{"compound": "CrB", "space_group": "Cmcm", "method": "PBEsol+SOC", "density of states within about 0.2 eV of the Fermi level [states/eV per atom]": 0.670}
{"compound": "ordered Si0.5Ge0.25Sn0.25", "space_group": "P3m1, No. 156", "system": "under biaxial strain of -3% in the (10-10) plane, other dimensions fixed", "method": "HSE06", "density of states within about 0.2 eV of the Fermi level [states/eV per atom]": 0.070}
{"compound": "alpha-Ti", "space_group": "P63/mmc", "system": "-2.4% biaxial strain in the (10-10) plane", "method": "PBEsol", "density of states within about 0.2 eV of the Fermi level [states/eV per atom]": 1.204, "mean Fermi velocity [10⁵ m/s]": 2.623, "energy relative to the unstrained cell [meV/atom]": 12.20, "mean in-plane stress, positive in tension [GPa]": -4.341}
{"compound": "TaFePtPd", "space_group": "I-4m2", "system": "+1% biaxial strain in the (001) plane", "method": "PBEsol", "density of states within about 0.2 eV of the Fermi level [states/eV per atom]": 1.085, "mean Fermi velocity [10⁵ m/s]": 2.540, "spin polarisation near the Fermi level [%]": -67.43, "largest spin moment on one atom [μB]": 2.022, "energy relative to the unstrained cell [meV/atom]": 2.409, "mean in-plane stress, positive in tension [GPa]": 2.793}
{"compound": "TiCrC2", "space_group": "R3m, No. 160", "system": "at the lattice parameters of TiMoC2", "method": "r2SCAN+rVV10", "density of states within about 0.2 eV of the Fermi level [states/eV per atom]": 0.086}
{"compound": "Pd7Zn", "space_group": "Fm-3m, No. 225", "method": "HSE06", "density of states within about 0.2 eV of the Fermi level [states/eV per atom]": 1.057}
{"compound": "CuAuAgIn", "space_group": "P4_2/mmc, No. 131", "method": "r2SCAN", "density of states within about 0.2 eV of the Fermi level [states/eV per atom]": 0.278}
{"compound": "Sc2ZrIn", "space_group": "P4/mmm", "system": "+2% biaxial strain in the (001) plane", "method": "r2SCAN", "density of states within about 0.2 eV of the Fermi level [states/eV per atom]": 0.876, "mean Fermi velocity [10⁵ m/s]": 3.405, "energy relative to the unstrained cell [meV/atom]": 3.611, "mean in-plane stress, positive in tension [GPa]": 1.240}
{"compound": "RuPt", "space_group": "P4/mmm, No. 123", "system": "applied [100]–[001] shear of +4.5%", "method": "vdW-DF-cx", "density of states within about 0.2 eV of the Fermi level [states/eV per atom]": 1.415, "mean Fermi velocity [10⁵ m/s]": 4.762, "energy relative to the unstrained cell [meV/atom]": 19.26, "shear stress [GPa]": 9.568}
{"compound": "As2Al2N3P", "space_group": "Pmm2, No. 25", "method": "LDA", "density of states within about 0.2 eV of the Fermi level [states/eV per atom]": 0.044}
{"compound": "Ti3MoSi2", "space_group": "P-3m1, No. 164", "method": "SCAN+rVV10", "density of states within about 0.2 eV of the Fermi level [states/eV per atom]": 0.653}
{"compound": "WRu2Ir", "space_group": "Ama2", "method": "PBEsol", "density of states within about 0.2 eV of the Fermi level [states/eV per atom]": 0.652, "shear modulus (Hill average) [GPa]": 213.1, "Young's modulus (Hill average) [GPa]": 533.6, "Poisson's ratio (Hill average)": 0.252, "longitudinal speed of sound in a polycrystal [km/s]": 6.122, "transverse speed of sound in a polycrystal [km/s]": 3.523}
{"compound": "BaPtSn2", "space_group": "R-3m", "method": "r2SCAN+SOC", "density of states within about 0.2 eV of the Fermi level [states/eV per atom]": 0.361, "mean Fermi velocity [10⁵ m/s]": 6.814}
{"compound": "full-Heusler HfPd2Sn", "system": "-0.8% (001) biaxial strain", "method": "HSE06", "density of states within about 0.2 eV of the Fermi level [states/eV per atom]": 0.303, "mean Fermi velocity [10⁵ m/s]": 6.231, "energy relative to the unstrained cell [meV/atom]": 0.096, "mean in-plane stress, positive in tension [GPa]": -0.037}
{"compound": "Hf2ZnC", "space_group": "P6_3/mmc, No. 194", "method": "r2SCAN+SOC", "density of states within about 0.2 eV of the Fermi level [states/eV per atom]": 0.490}
{"compound": "ZrSbSe", "space_group": "Immm", "method": "HSE06", "density of states within about 0.2 eV of the Fermi level [states/eV per atom]": 0.143}